We ran r²SCAN on Ba10Sr6Ca [P-31m] and found that its mean Bader charge (Ba) is 0.25 e, its mean Bader charge (Sr) is -0.28 e and its mean Bader charge (Ca) is -0.85 e.
When As1 Pt5 [C2/m] is calculated with r²SCAN, the mean Bader charge (Pt) is -0.11 e and the mean Bader charge (As) is 0.57 e.